{"formula": "CaSc2S4", "sg": "Pnma, #62", "xc": "r²SCAN", "rms displacement at 298 K (S, a) [Å]": 0.091, "rms displacement at 298 K (S, b) [Å]": 0.081, "rms displacement at 298 K (S, c) [Å]": 0.086}
{"formula": "BaMg2Si2O7", "sg": "C2/c, #15", "xc": "r²SCAN", "rms displacement at 298 K (Si, a) [Å]": 0.077, "rms displacement at 298 K (Si, b) [Å]": 0.071, "rms displacement at 298 K (Si, c) [Å]": 0.075, "rms displacement at 298 K (O, a) [Å]": 0.108, "rms displacement at 298 K (O, b) [Å]": 0.096, "rms displacement at 298 K (O, c) [Å]": 0.100}
{"formula": "LiSr3As2H", "sg": "Pnma, #62", "xc": "r²SCAN", "rms displacement at 298 K (Li, a) [Å]": 0.128, "rms displacement at 298 K (Li, b) [Å]": 0.113, "rms displacement at 298 K (Li, c) [Å]": 0.138, "rms displacement at 298 K (Sr, a) [Å]": 0.097, "rms displacement at 298 K (Sr, b) [Å]": 0.103, "rms displacement at 298 K (Sr, c) [Å]": 0.106}
{"formula": "BaGaF5", "sg": "P2_12_12_1, #19", "xc": "r²SCAN", "rms displacement at 298 K (F, a) [Å]": 0.123, "rms displacement at 298 K (F, b) [Å]": 0.120, "rms displacement at 298 K (F, c) [Å]": 0.113}
{"formula": "K3U2ZrO9", "sg": "P3m1, #156", "xc": "r2SCAN+U", "rms displacement at 298 K (O, c) [Å]": 0.107, "rms displacement at 298 K (O, perpendicular to c) [Å]": 0.108}
{"formula": "ThPo2Br2", "sg": "C2/m, #12", "xc": "r2SCAN+rVV10", "rms displacement at 298 K (Br, a) [Å]": 0.149, "rms displacement at 298 K (Br, b) [Å]": 0.157, "rms displacement at 298 K (Br, c) [Å]": 0.138}
{"formula": "SrGaAlTe4", "sg": "P4/nbm, #125", "xc": "r2SCAN+rVV10", "rms displacement at 298 K (Te, c) [Å]": 0.108, "rms displacement at 298 K (Te, perpendicular to c) [Å]": 0.117}
{"formula": "CrAsO4 (chromium arsenate)", "sg": "Imma, #74", "xc": "r2SCAN+U", "rms displacement at 298 K (O, a) [Å]": 0.092, "rms displacement at 298 K (O, b) [Å]": 0.077, "rms displacement at 298 K (O, c) [Å]": 0.080}
{"formula": "BaNdCuO2(BO3)", "sg": "P4bm, #100", "xc": "r²SCAN", "rms displacement at 298 K (Ba, c) [Å]": 0.090, "rms displacement at 298 K (Ba, perpendicular to c) [Å]": 0.081, "rms displacement at 298 K (Nd, c) [Å]": 0.069, "rms displacement at 298 K (Nd, perpendicular to c) [Å]": 0.063, "rms displacement at 298 K (Cu, c) [Å]": 0.086, "rms displacement at 298 K (Cu, perpendicular to c) [Å]": 0.061}
{"formula": "BaZn2(PO4)2", "sg": "P21/c", "xc": "r²SCAN", "rms displacement at 298 K (Ba, a) [Å]": 0.098, "rms displacement at 298 K (Ba, b) [Å]": 0.096, "rms displacement at 298 K (Ba, c) [Å]": 0.116, "rms displacement at 298 K (Zn, a) [Å]": 0.104, "rms displacement at 298 K (Zn, b) [Å]": 0.094, "rms displacement at 298 K (Zn, c) [Å]": 0.104}
{"formula": "Ca2N", "sg": "R-3m", "xc": "r2SCAN+rVV10", "rms displacement at 298 K (Ca, c) [Å]": 0.107, "rms displacement at 298 K (Ca, perpendicular to c) [Å]": 0.097, "rms displacement at 298 K (N, c) [Å]": 0.116, "rms displacement at 298 K (N, perpendicular to c) [Å]": 0.094}
{"formula": "Ag3NbTe2Se2", "sg": "Cmm2, #35", "xc": "r2SCAN+rVV10", "rms displacement at 298 K (Te, a) [Å]": 0.127, "rms displacement at 298 K (Te, b) [Å]": 0.152, "rms displacement at 298 K (Te, c) [Å]": 0.148, "rms displacement at 298 K (Se, a) [Å]": 0.151, "rms displacement at 298 K (Se, b) [Å]": 0.129, "rms displacement at 298 K (Se, c) [Å]": 0.140}